First-principles data

1. monoclinic AlB5N6 [Pm, monoclinic]: vdW-DF-C09 (remark: doubtful: it relaxed to a cell whose proportions differ from the given one's by over 8%) E_f -1.36 eV/atom
2. Au4Ag [R-3m]: DFT (PBE) density of states within about 0.2 eV of the Fermi energy 0.283 states/eV per atom